DFT results

compound; system; functional; remark; result
Mo_Al defect near the amorphous Al2O3/1L MoS2 interface; at a depth of 5.0 Å in amorphous Al2O3 from interface 1, 4-fold coordinated by O; HISS; "one site in one model; one charge is only metastable; the glass itself may hold the carrier; includes a wider rearrangement of the stack; not converged with the cell's size; the same calculation in HSE06 missed its lab check"; trap energy above the valence band of 1L MoS2, +3/+2 transition -0.31 eV
a Mo vacancy near the interface of amorphous SiO2 on monolayer MoS2; 3.1 Å into the monolayer MoS2 from interface 1, at a site bonded to 6 S; HISS; "one site in one model; a broken-symmetry spin state; the same calculation in HSE06 missed its lab check"; trap energy above the valence band of 1L MoS2, +1/0 transition 0.05 eV
an O vacancy with added N near the interface of amorphous HfO2 on monolayer MoS2; 1.1 Å into the amorphous HfO2 from interface 1; HSE06+D3(BJ); "one site in one model; a metastable level; the defect moves or rebonds away from this site; this method missed its lab check"; trap energy above the valence band of 1L MoS2, +3/+2 transition 0.82 eV